At the r²SCAN molecular dynamics level, the recoil ejection of HfF3 from the surface of fluorinated monoclinic HfO2(001) with 7.6 bridging F per nm², then modified by replacing O with 2 F at 0.9 per nm² (E_kick = 23.94 eV away from the surface along its normal, on HfF3 as a whole incl. bridging ligands, single run, 4 Hf-O and 3 F-Hf anchoring bonds, Hf 2.30 Å below the topmost atom, 1.06 nm² cell, 0 K, fragment tracked as kicked atoms with attached ligands, dissociated ones removed) (remark: may be off, as the trajectory didn't conserve energy well) shows a rise of the departing fragment (at 13.29 fs) of 0.57 Å, a rise of the departing fragment (at 26.16 fs) of 1.07 Å, a rise of the departing fragment (at 39.89 fs) of 1.55 Å, a rise of the departing fragment (at 54.9 fs) of 2.03 Å, a rise of the departing fragment (at 72.59 fs) of 2.54 Å and a rise of the departing fragment (at 90.39 fs) of 3.01 Å.